HISS predicts that Ta4Mo (space group R-3m) has a B_0 of 223 GPa. PET-OMat-S+D3(BJ) (machine-learned potential) gives HgMg3Te6Zn2 (space group P3m1, trigonal) a B_0 of 40 GPa. SevenNet-l3i5 (machine-learned potential) gives Al2AuNi (space group P3m1, trigonal) a B_0 of 129 GPa. PET-OMAD-S (machine-learned potential) predicts that BIn4P2Sb3 (space group R3m, rhombohedral) has a B_0 of 54 GPa. DFT-PBEsol predicts that NiYZr2 (space group P4mm, tetragonal) has a B_0 of 86 GPa. PET-OMat-S (machine-learned potential) predicts that AuIrSn4 (space group P4/mmm, tetragonal) has a B_0 of 78 GPa. hybrid DFT (HSE06) gives GaNiSrZn (space group R3m, rhombohedral) a B_0 of 54 GPa. DFT-PBEsol predicts that InRu3Ta2 (space group P4/mmm, tetragonal) has a B_0 of 230 GPa.